transition-state theory on RPBE with r2SCAN+rVV10's prefactor run on single copper adatom at an A-type step, with its square microfacet, on Zn(0001) (remark: the same calculation in r2SCAN+rVV10 missed its lab check on barriers; the adatom is metastable, as it's lower once it enters or rearranges the surface; only a scale, as the barrier is under 3 kT) finished: rate per path of descending the step by exchange (25 °C) = 1.2e+12 s⁻¹, rate per path of descending the step by exchange (100 °C) = 1.3e+12 s⁻¹, rate per path of descending the step by exchange (250 °C) = 1.5e+12 s⁻¹, rate per path of descending the step by exchange (400 °C) = 1.6e+12 s⁻¹
RPBE//rev-vdW-DF2 run on SiHCl3 adsorbed on Si-terminated MnP-type RhSi(011) (axes b < a < c) precovered with 3.8 PF3 per nm², cell cross-section 1.58 nm^2 (remark: the same calculation in rev-vdW-DF2 missed its lab check on clean surfaces) finished: adsorption energy (negative if bound) = 0.30 eV
ωB97M-V/SMD//B3LYP-D4 with no outer waters run on aqueous [Zr(C4H3O6)(OH)2(H2O)2]⁻, distorted pentagonal bipyramidal, singlet, ligand bound by 1 alcohol O, 1 alcohol OH and 1 carboxyl O, protonated at coordinated alcohol O; ligand, in any protonation state: L-tartrate finished: HOMO energy = -9.410 eV, LUMO energy (may be a diffuse state) = 0.709 eV, continuum solvation energy = -367.5 kJ/mol, dipole moment (about the center of mass) = 15.92 D
HISS + transition-state theory with r2SCAN prefactors run on H_i in a-In-Al-Zn-O (In:Al:Zn = 3:1:2), S1 (154-atom structural model) (remark: a learned potential made the glass; the activation energy is too high, to judge by measurements on In-Ga-Zn oxides) finished: activation energy of the defect's diffusivity (charge +1, 100 to 400 °C) = 1.42 eV, log10 of the diffusivity's Arrhenius prefactor in cm²/s (charge +1, 100 to 400 °C) = -0.8